Simulation summary

r2SCAN run on Rb2SiS3 (11-1) surface in C2/m finished: E_vac − E_VBM = 4.51 eV
r2SCAN run on CaMg2Cu2 in C2/m finished: net spin moment = 0.00 Bohr magnetons per atom